Crystal; System; Method; Remark; Binding energy to the surface (negative if bound) [eV]
AlMe3 adsorbed on α-quartz SiO2(10-10) with 7.6 vicinal silanols per nm²; coverage 0.76 per nm², intact; RPBE-D3//r²SCAN+rVV10; "the same calculation in r2SCAN+rVV10 missed its lab check; counts from the monomer, though the vapour can be largely dimers"; -0.85